Calculated properties

When PbBi4S7 (Cm) is calculated with r²SCAN+rVV10, the formation energy is -0.48 eV/atom. We ran r²SCAN+rVV10 on the sodium rhenium bromide Na2ReBr6 (R-3) and found that its formation energy is -1.04 eV/atom. We ran r²SCAN+rVV10 on the lithium silver lanthanum iodide Li2AgLaI6 (R3) and found that its formation energy is -1.27 eV/atom. When the lead titanium oxide PbTiO3 (Cc) is calculated with r2SCAN, the formation energy is -2.46 eV/atom. Experimentally, PbTiO3 (distorted CaTiO3 type, P4mm) has a formation enthalpy of -286.5 kcal/mol (298 K).